an independent-particle absorption spectrum (r2SCAN, shifted to HSE06's gap) predicts that Hg6(PF6)Te4F3 (P3m1) has a birefringence at 589 nm of 0.012, a refractive index at 589 nm of 2.45 and a calculated height of the onset of absorption above the band gap of 0.15 eV.